Formula  Space group  System  Functional  Remark  Isotropic ¹⁷⁷Hf hyperfine coupling a [MHz]  Axial ¹⁷⁷Hf hyperfine coupling b (A∥ = a + 2b) [MHz]
monoclinic HfO2  P21/c  Sc on Hf's site next to W on Hf's site, charge -1, spin 1, about C1 symmetry, nucleus: Hf with 7 O at 2.04 to 2.24 Å, 3.41 Å from the atom with the most spin  PBEsol on HSE06 geometries  hardly checked against measurements for such a metal; the isotropic part lacks core polarization  6.86  0.18